First-principles data

Compound  Case  Functional  Remark  Result
amorphous In-Zn-O with In:Zn = 2:1  O atom (bonded to 2 In and 2 Zn at 2.03 to 2.10 Å), pristine structure from quench run 1  r2SCAN with semicore states  such values missed their lab check; a learned potential made the glass  quadrupole coupling C_Q of ¹⁷O 2.70 MHz
fragmentation of gaseous NbI⁺ to Nb⁺ and neutral I  -  ωB97M-V//ωB97X-D3(BJ)  not checked against measurements; includes a large, rough spin-orbit shift; an atom's spin-orbit lowering may be too small  dissociation energy at 0 K 2.62 eV
CF$_{2}$(ads) on a-SiO$_{2}$, OH site density 4.1 /nm²  molecular adsorbate, areal density 0.69 nm⁻²  r2SCAN+rVV10  this method missed its lab check; one small patch, and a learned potential made the glass; the surface is metastable, as it has a lower form; at best metastable, as a reacted form is lower in r2SCAN+rVV10  adsorption energy (negative if bound) -0.56 eV
amorphous In-Ga-Zn oxide (In:Ga:Zn = 1:4:1)  In atom (bonded to 6 O; 3.19 Å from the defect) at interstitial H (charge -1; as H on metal; nearest metals Ga at 1.6 Å, Ga at 2.9 Å, Ga at 3.1 Å, In at 3.2 Å and In at 3.2 Å)  HSE06 on r2SCAN geometries  such values missed their lab check, which had only other elements; a learned potential made the glass; usually not the lowest form at this charge; includes a lasting rearrangement of the glass  quadrupole coupling C_Q of ¹¹⁵In 79 MHz
single Na impurity atom in densified SiO$_{2}$ glass  q = +1, cell-to-cell mean  HSE06 on r2SCAN geometries  not checked against measurements; the glass is a bond-switching model  barrier to migrate 10 Å from its lowest site 0.93 eV
the gas-phase dissociative electron attachment e⁻ + CoO(OH) → Co(OH)⁻ + O  -  CCSD(T)//ωB97X-D3(BJ)  not checked against measurements; some of this molecule's thresholds have a large triples correction  thermochemical threshold energy at 0 K 3.43 eV
gas-phase dissociative ionization e⁻ + BCl2(NEt2) → BCl2⁺ + NEt2 + 2 e⁻  -  B2GP-PLYP-D3(BJ)//ωB97X-D3(BJ)  not checked against measurements  thermochemical threshold energy at 0 K 12.65 eV
the reaction CH3NC(CH2)O* → CH3NC(CH)O* + H* on Ru(10-11)  -  harmonic transition-state theory on r2SCAN+rVV10//rev-vdW-DF2  the same calculation in rev-vdW-DF2 missed its lab check on barriers  log10 of the forward rate constant in s⁻¹ (200 °C) 8.7; log10 of the forward rate constant in s⁻¹ (300 °C) 9.6; log10 of the forward rate constant in s⁻¹ (400 °C) 10.1; log10 of the backward rate constant in s⁻¹ (300 °C, per site at unit coverages) 7.0